Simulation summary

Calculations on C on Ge's site next to S on Ge's site in diamond-cubic Ge (Fd-3m) (at the measured lattice, charge +1, spin 1/2, about C3v symmetry, nucleus: Ge with 1 C at 2.00 Å and 3 Ge at 2.46 to 2.50 Å, 2.0 Å from the atom with the most spin, mean of 3 alike) with r2SCAN on HSE06 geometries (remark: the isotropic part lacks core polarization) yield an a_iso(⁷³Ge) of 8.74 MHz and a ⁷³Ge dipolar hyperfine constant T (A∥ = a_iso + 2T) of -0.66 MHz.